* Sr3TiMoO7 in I4mm: GGA-PBE unit-cell parameter a 3.939 Å, c lattice constant 20.77 Å, density 5.346 g/cm3, mean distance to the closest neighbouring atom 2.129 Å, shortest O–neighbor distance in the first coordination shell 1.969 Å, maximum distance from O to its first-shell neighbors 2.088 Å
* MgCdCo4O8 in F-43m, -1.5% biaxial strain in the (110) plane: GGA-PBE volume 10 A^3/atom
* ordered Si0.5Ge0.5 in R3m, No. 160, biaxially strained by -0.5% in the (11-20) plane: GFN1-xTB (tight binding) strain energy 0.555 meV atom⁻¹, mean in-plane stress (negative in compression) -0.766 GPa
* InGa2AlSb4 in R3m, No. 160: PET-MAD-S 1.6 (machine-learned potential) (remark: without LO-TO splitting) maximum zone-center phonon frequency (no LO-TO splitting) 317 1/cm
* Pb2YTaS6 in C2/m, No. 12, same cell size and shape as Pb2BiTaS6: PBE0 calculated band-gap energy 2.2 eV
* Mg4SSe2Te in Cm, No. 8: GGA-PBEsol (remark: doubtful) harmonic mean of the directional hole effective masses 0.652 m_e
* AgCu5Sn2 in Pm, No. 6, uniaxially strained by +2.4% along [001], zero transverse strain: revPBE near-Fermi-level density of states (DOS, window half-width ≈ 0.2 eV) 0.258 states/eV per atom
* InGa3Se2S2 in P3m1, No. 156, under 3 GPa: PBE+D3(BJ) (remark: doubtful) electron effective mass 0.14 m_e
* ordered LaAl1.5In0.5 in Pmm2, No. 25: DFT-LDA ΔHf -0.5 eV/atom
* TaPtS4 in P2/m, on the lattice of TaPtSe4: PBE+D3(BJ) calculated band-gap energy 0.0 eV
* Ba3WS6 in Fm-3m: SCAN calculated Eg (direct) 0.362 eV
* ordered NiGe0.25Si0.75 in R3, No. 146: GGA-PBE volume 12 A^3/atom
* Ti3Ir3GeSi2 in P-62m, No. 189, same cell size and shape as Ti3Co3GeSi2: SCAN near-Fermi-level density of states (DOS, window half-width ≈ 0.2 eV) 0.468 states/eV per atom
* realgar (AsS) in P21/c, No. 14, shear strain of +3.6% between the [010] and [001] directions: DFT-LDA calculated band-gap energy 1.5 eV [expt.: unstrained AsS (realgar, P21/c): band gap 2.5 eV]
* Cr3Si-type V3Pt, biaxially strained by +3% in the (110) plane: GGA-PBEsol near-Fermi-level density of states (DOS, window half-width ≈ 0.2 eV) 1.420 states/eV per atom
* BaCd2P2 in P-3m1, No. 164, biaxially strained by +0.8% in the (0001) plane: GGA-PBE harmonic mean of the directional hole effective masses 0.163 m_e, strain energy 1.068 meV atom⁻¹, mean in-plane stress (negative in compression) 0.837 GPa